Computed values

[PBEsol] A-type Y₂O₃ [P3̄m1, No. 164]: electron effective mass = 0.77 electron masses